Simulation summary

| Formula | Symmetry | Theory | Magnetization M [μB/atom] | expt. |
|---|---|---|---|---|
| Cs4NaAg3F12 | I4/mmm | r2SCAN | 0.00 | - |
| Ca2Ag5F12 | P-1 | r2SCAN | 0.05 | - |
| GdScCCl2 | P3m1 | r²SCAN+rVV10 | 1.40 | - |
| NiFeCrO4 spinel | P4122 | r²SCAN+U | 0.00 | NiFeCrO4 (Fd-3m): saturation moment per atom 0.1 μB (per formula unit, saturation at 0 K, neutron diffraction) |
| Li9V5Si2O16 | P-1 | r²SCAN+U | 0.00 | - |
| RbMgCrCl6 | P312 | r²SCAN+U+rVV10 | 0.33 | - |
| Gd2W4O15 | P-1 | r2SCAN | 0.00 | - |
| C12H12Cl2CuN2O10 | P-1 | r²SCAN+rVV10 | 0.03 | - |